Simulation summary

| formula | symmetry | case | method | remark | result |
|---|---|---|---|---|---|
| ordered Sc<sub>0.125</sub>Al<sub>0.875</sub>N | No. 8 | point defect La<sub>Sc</sub>, ordered alloy | HSE06 | less sure for a partly filled d or f shell; the host's gap may be too narrow | (+/0) charge transition level above the VBM 0.96 eV; (+/0) charge transition level below the CBM 4.42 eV |
| bixbyite In<sub>2</sub>O<sub>3</sub> | No. 206 | point defect O<sub>i</sub>, spin-polarized, total moment 1 μB at charge state +1 and 0 μB at charge state 0 | HSE06 | - | (+/0) charge transition level above the VBM 1.03 eV; (+/0) charge transition level below the CBM 1.57 eV |
| B-Ta<sub>2</sub>O<sub>5</sub> | No. 15 | point defect Na<sub>Ta</sub> | HSE06 | the host's gap is unsure | (2+/0) charge transition level above the VBM 1.23 eV; (2+/0) charge transition level below the CBM 3.53 eV; (0/-) charge transition level above the VBM 1.80 eV; (0/-) charge transition level below the CBM 2.96 eV |
| S on W's site in free-standing monolayer WSSe (Janus 2H) | - | - | rev-vdW-DF2 | an unsure charge correction; such values missed their lab check | (-/2-) charge transition level above the VBM 2.26 eV; (-/2-) charge transition level below the CBM -0.51 eV; charge-state transition energy E(-1/-2) on the absolute vacuum scale -3.38 eV |